{"compound": "free-standing (001) slab of polar orthorhombic (Pca21) HfO2 with 6 cation layers", "system": "26 Å² surface cell, each face with 2 O replaced at 2 F per O, polar along [001], faces identified by polarization as cut", "method": "r²SCAN+rVV10", "remark": "not checked against measurements; the film left that phase as it relaxed, and what it became depends on the search; rough, as the bare film leaves this phase", "E(products) − E(reactants) per O replaced by 2 F when the clean slab reacts with HF and liberates H2O [eV]": -2.717}
{"compound": "free-standing (001) slab of polar orthorhombic (Pca21) ZrO2 with 8 cation layers", "system": "polar axis: c, supercell: 1×2, negative-to-positive face transfer: 1 O²⁻ per 53 Å²", "method": "r²SCAN+rVV10", "remark": "not checked against measurements; rough, as the bare film leaves this phase", "formation energy per surface charge pair, referenced to the bare film (negative values are favorable) [eV]": 1.977}
{"compound": "free-standing (001) slab of polar orthorhombic (Pca21) Hf0.5Zr0.5O2 with 2 cation layers", "system": "polarization along the c axis, alternating Hf/Zr layers, per 26 Å² surface cell: 2 adsorbed H2O per side, 1 H⁺ moved from the positive to the negative side", "method": "HSE06 on r²SCAN+rVV10 geometries", "remark": "not checked against measurements; rough, as the bare film leaves this phase", "reaction energy per cell of the bare film taking up H2O (negative when exothermic) [eV]": -4.313}